First-principles data

We ran LDA on Zn2Mn2S3Te in Pm and found that its density of states within about 0.2 eV of the Fermi level is 0.307 states/eV per atom, its spin polarisation near the Fermi level is 0.34 % and its largest spin moment on one atom is 3.359 μB. We ran HSE06 on ScIn2Te2S2 in Cm and found that its density of states within about 0.2 eV of the Fermi level is 0.275 states/eV per atom. We ran PBEsol+SOC on LaScS2 in R-3m and found that its density of states within about 0.2 eV of the Fermi level is 0.519 states/eV per atom and its mean Fermi velocity is 5.699 10⁵ m/s. When BaSrCuGe in R3m is calculated with r2SCAN+SOC, the density of states within about 0.2 eV of the Fermi level is 0.671 states/eV per atom and the mean Fermi velocity is 3.111 10⁵ m/s. We ran HSE06 on In2Al2PN3 in P3m1 and found that its density of states within about 0.2 eV of the Fermi level is 0.037 states/eV per atom. When MgPd2Cu in P4/mmm is calculated with TPSS, the density of states within about 0.2 eV of the Fermi level is 0.211 states/eV per atom and the mean Fermi velocity is 7.864 10⁵ m/s. When Cu2HgPbTe4 in I-42m is calculated with r2SCAN, the density of states within about 0.2 eV of the Fermi level is 0.239 states/eV per atom. We ran r2SCAN+D3(BJ) on Pt2AgCu3 in P4/mmm and found that its density of states within about 0.2 eV of the Fermi level is 0.420 states/eV per atom. When V2WMo2 in R-3m is calculated with OFR2, the density of states within about 0.2 eV of the Fermi level is 0.583 states/eV per atom. When Hf2CuAl in Amm2 is calculated with HSE06, the density of states within about 0.2 eV of the Fermi level is 0.683 states/eV per atom and the mean Fermi velocity is 4.065 10⁵ m/s. When Au2In3Ag in P-4m2 is calculated with PBEsol, the density of states within about 0.2 eV of the Fermi level is 0.363 states/eV per atom, the Drude plasma energy (mean over directions) is 7.201 eV, the Drude plasma energy (in the basal plane) is 7.360 eV, the Drude plasma energy (along c) is 6.873 eV, the resistivity times mean free path, ρλ (mean over directions) is 10.93 10⁻¹⁶ Ω m² and the resistivity times mean free path, ρλ (in the basal plane) is 10.57 10⁻¹⁶ Ω m². When Heusler HfCu2Al in Fm-3m is calculated with r2SCAN, the density of states within about 0.2 eV of the Fermi level is 0.279 states/eV per atom, the mean Fermi velocity is 8.234 10⁵ m/s, the Drude plasma energy (mean over directions) is 5.830 eV and the resistivity times mean free path, ρλ (mean over directions) is 11.82 10⁻¹⁶ Ω m². When Sc2Cd in Cmcm (at the lattice parameters of Sc2Zn) is calculated with PBEsol, the density of states within about 0.2 eV of the Fermi level is 1.108 states/eV per atom. When Ni3PtN in Pm-3m is calculated with LDA (VWN), the density of states within about 0.2 eV of the Fermi level is 1.446 states/eV per atom. We ran LDA on Fe2Co2PtNi in P4/mmm and found that its density of states within about 0.2 eV of the Fermi level is 1.149 states/eV per atom, its spin polarisation near the Fermi level is -68.90 % and its largest spin moment on one atom is 2.679 μB. We ran PBEsol on Ga2Al2P3Sb in R3m (at the lattice parameters of Ga2Al2P3As) and found that its density of states within about 0.2 eV of the Fermi level is 0.067 states/eV per atom.